Task: estimate the MACE-MPA-0 (machine-learned potential) result for CaYPd$_4$Mg$_2$ (#187).
Answer: bulk elastic modulus 60 GPa

Task: estimate the PBEsol result for Mo$_6$SnPt (#200).
Answer: bulk elastic modulus 263 GPa

Task: estimate the CHGNet 0.3.0 (machine-learned potential) result for RbNiBiF$_6$ (#143).
Answer: bulk elastic modulus 13 GPa

Q: What does PBEsol give for WIrO$_4$ (#65)?
A: The bulk elastic modulus is 292 GPa.